Within r2SCAN with semicore states, an O atom (bonded to 2 Ga and 1 Zn at 1.87 to 2.00 Å) in amorphous multicomponent oxide with In, Ga and Zn cations in a mole ratio of 1:4:1 (defect-free, quenched sample 4) (remark: such values missed their lab check; a learned potential made the glass) is found to have a quadrupole coupling C_Q of ¹⁷O of 5.19 MHz.

Within RPBE//r2SCAN+rVV10, the etch step F(g) → F (on the site's own Si), with the surface's Si-Si parted (the first reaction of F• near the Si-Ge dimer bond of (*GeF)(*Si)2SiF) on Si0.5Ge0.5(100) 2×1 with a single F bonded to each dimer atom (at a site where one Si atom starts bonded to F at 1.59, Si at 2.35, Si at 2.36, Ge at 2.47 Å, 1.22 nm² cell) (remark: r2SCAN+rVV10 missed its lab check on barriers; a barrierless path may exist; a lower path may exist; another bond may react more easily; its electronic state is in doubt; one random arrangement of the alloy; semilocal DFT tends to lower or remove radicals' barriers; the etchant has already bound at the start; the saddle may be that of another motion) is found to have an activation barrier (from an intermediate) of 0.64 eV and a transition-state energy (relative to the separated reactants) of -2.77 eV.

Within ωB97M-V/SMD//B3LYP-D4 with no outer waters, the aqueous conversion of [TiO(C2H4O2)(OH)2]²⁻ (distorted square pyramidal, singlet, ligand bound by 2 alcohol O) to [Ti(C2H4O2)(OH)4]²⁻ (octahedral, singlet, ligand bound by 2 alcohol O) (balanced by liquid water; ligand, in any protonation state: ethylene glycol) (remark: not checked against measurements) is found to have a standard Gibbs energy change at 25 °C of 7.7 kJ/mol.

The etch step (*O)3Si(OH) + HF(g) + HF(g) → (*O)3SiF + HF(g) + H2O(g) (HF replacing OH, with a second HF as the proton's relay) on OH-covered SiO2 (101) surface (α-cristobalite model) with 4.9 (Si-O)3Si-OH groups per nm² (1.63 nm² cell) was studied in rev-vdW-DF2//r2SCAN+rVV10 (remark: not checked against measurements), where its co-adsorption energy of both molecules before reaction (negative if bound) equals -1.24 eV.

Ta impurity at the fcc Cu Σ9[1-10](111)/(-1-15) asymmetric tilt grain boundary (substituting for Cu 3.2 Å from the boundary plane, one solute atom per 1.00 nm²) was studied in r²SCAN (remark: this method missed its lab check), where its segregation energy from a substitutional site in bulk Cu (negative if bound) equals -0.33 eV.

Within HSE06 + one-dimensional multiphonon theory, a pair made of a B dopant on an Al site and interstitial H in wurtzite AlN (space group P6_3mc, #186) (net spin 1 μB at charge 0 and 0 μB at charge -1, in a metastable form at charge 0) (remark: one charge is never the lowest (negative U); from an extrapolated curve; other routes probably dominate; such values missed their lab check badly, and real capture can be far faster) is found to have a direct multiphonon capture cross-section at 300 K (hole capture at charge -1) of 1.8e-16 cm², a direct multiphonon capture cross-section at 150 K (hole capture at charge -1) of 2.3e-16 cm², a direct multiphonon capture cross-section at 450 K (hole capture at charge -1) of 2.3e-16 cm², a direct multiphonon capture coefficient at 300 K (hole capture at charge -1) of 1.7e-09 cm³/s and an activation energy of the capture cross-section near 300 K (hole capture at charge -1) of 0.01 eV.

H_i migration in NbSi2 (space group P6_222, #180) (at the highest saddle for diffusion in three dimensions, H next to 3 Si and 1 Nb) was studied in r²SCAN, where its shortest H-Si distance equals 1.71 Å, its shortest H-Nb distance equals 1.82 Å, its distance of H from the nearest ideal Si site equals 1.54 Å and its length of H's hop equals 1.31 Å.

Within optB88-vdW//rev-vdW-DF2, the reaction AlH(CH3)2* → Al(CH3)2* + H* on Al-terminated Al3Ti(110) precovered with 3.6 N(CH3)2 per nm² (1.4 nm² cell) (remark: the same calculation in rev-vdW-DF2 missed its lab check on clean surfaces' barriers; the layer rearranges into a higher form than its reference, and a lower one may exist; only an estimate, as no saddle converged; it binds differently on the clean surface) is found to have an energy of the transition state less that on the clean surface, both relative to the gas of -0.14 eV.

Within PBEsol ΔSCF on HSE06 geometries, an O atom (bonded to 1 Si at 1.63 Å and 2 In at 2.10 to 2.47 Å; 2.9 Å from the defect's centre; 1.5 Å into the amorphous InGaZnO4 from the interface) at an O vacancy with added N (charge 0; spin moment 1 μB; 1.3 Å into the amorphous InGaZnO4 from the interface) in a stack of amorphous SiO2 on amorphous InGaZnO4 (remark: atoms' shifts narrowly missed their lab check; one small model of the interface; the mean of any spin-split line) is found to have a core-level O 1s binding-energy shift (relative to the mean line inside the amorphous InGaZnO4 without the defect) of -0.49 eV.

interstitial H in a stack of monoclinic HfO2(010) between Mo(110) electrodes (3.5 Å from the electrode's outer plane at interface 1, in the monoclinic HfO2, 9.4×10¹³ per cm²) was studied in r²SCAN (remark: one site in one model; the defect moves or rebonds away from this site), where its number of Bader electrons that the electrode gains from the defect equals -0.76, its Bader charge of the H atom equals -0.65 e and its length of the H atom's shortest bond, to Hf equals 2.150 Å.

an unsupported 6-cation-layer (111) slab cleaved from ferroelectric o-Hf0.5Zr0.5O2 (Pca21) (polar axis c, Hf and Zr in alternate planes, 1×2 cell, with 2 × (OH⁻ added on the positive face and H⁺ added on the negative face), doped with 1 Si for Hf per 91 Å² cell, dopants in the middle layers) was studied in one-shot HSE06 on r2SCAN+rVV10 orbitals and geometries (remark: not checked against measurements; sensitive to the arrangement of H; the k-mesh can miss a band edge), where its ionisation energy (polarization's positive face) equals 7.35 eV, its ionisation energy (polarization's negative face) equals 6.71 eV, its electron affinity (polarization's positive face) equals 2.11 eV, its electron affinity (polarization's negative face) equals 1.47 eV and its theoretical band gap (counting any surface states) equals 5.24 eV.

the surface reaction CHC(ads) → C2(ads) + H(ads) on RhAl(110) (Al/Rh termination, Al precoverage 15.8 nm⁻²) (1.01 nm² cell) was studied in rev-vdW-DF2 (remark: this method missed its lab check on clean surfaces' barriers; the surface itself rearranges), where its reverse activation barrier from the separately adsorbed products equals 0.87 eV and its energy of the transition state less that on the clean surface, both relative to the gas equals 0.70 eV.